{"formula": "TiNb2Ru3", "sg": "P-3m1", "xc": "PET-OMAD-S (machine-learned potential)", "K_0 [GPa]": 230}